Calculated properties

| formula | symmetry | method | result |
|---|---|---|---|
| monoclinic NiTi2S4 | C2/m | HSE06 | calculated direct band gap 0.66 eV |
| rhombohedral Li6Ir2Ge | R-3m | r²SCAN | abs. cross section per particle volume (small sphere in water, 400–700 nm) 15 μm²/μm³; abs. cross section per particle volume (small sphere in water, 700–1350 nm) 3.6 μm²/μm³ |
| hexagonal Sc2RhGa3 | P63/mmc | r²SCAN | magnetic moment on the scandium atom 0.14 Bohr magnetons; magnetic moment on the rhodium atom -0.07 Bohr magnetons |
| orthorhombic Ni3Ir | Pmm2 | r²SCAN | interband ε2 at 0.5 eV 113; interband ε2 at 0.75 eV 68; interband ε2 at 1 eV 55; interband ε2 at 1.25 eV 47; interband ε2 at 1.5 eV 43; interband ε2 at 2 eV 30 |
| monoclinic Ac4Rh3 | C2/m | r²SCAN | reflectance at 450 nm 50 %; reflectance at 550 nm 49 %; reflectance at 633 nm 48 %; reflectance at 650 nm 48 % |
| monoclinic C11H10Br2N4 | C2/c | r2SCAN+rVV10 | Br 4p electron count per atom (filled states) 5.0; occupied Br 4p band center relative to the valence band maximum -2.80 eV |
| tetragonal MgIr2Sn | P4/mmm | r²SCAN | average Bader charge of Mg 1.63 e; average Bader charge of Ir -1.33 e; average Bader charge of Sn 1.02 e |
| orthorhombic Pd3Pt2Au3 | Immm | r²SCAN | nearest-neighbour bond length d(Pd–Au) 2.80 Å; smallest platinum–platinum separation d_min 2.80 Å |
| La2AsSe | R-3m | r2SCAN+rVV10 | incompressibility 73 GPa |
| La3Rh2Zn4 | C2/m | r²SCAN | spectral width of the hyperbolic regime 0.00 eV; average imaginary part of the interband relative permittivity (800–2500 nm) 45 |
| triclinic TlAg2HfCl8 | P-1 | r2SCAN+rVV10 | calculated Eg^SOC 0.00 eV |
| triclinic C20H26CuN4O8 | P-1 | HSE06 | calculated band gap 3.24 eV |
| Na2FeO4 | Cmcm | r2SCAN+U | stiffness matrix element C11 77.8 GPa; stiffness matrix element C12 12.9 GPa; stiffness matrix element C13 31.4 GPa; stiffness matrix element C22 81.9 GPa; stiffness matrix element C23 34.8 GPa; stiffness matrix element C33 96.5 GPa |
| orthorhombic BaSrAgAu | Amm2 | r²SCAN | interband ε2 at 0.5 eV 37; interband ε2 at 0.75 eV 35; interband ε2 at 1 eV 22; interband ε2 at 1.25 eV 18; interband ε2 at 1.5 eV 14; interband ε2 at 2 eV 7.6 |
| tetragonal PtInSb | P4/nmm | r²SCAN | bulk resistivity times mean free path along the axis where the product is largest 18.3 ×10⁻¹⁶ Ω m² |
| trigonal LaCrTaO6 | P-31c | r2SCAN+U | magnetization M 0.22 μ_B/atom |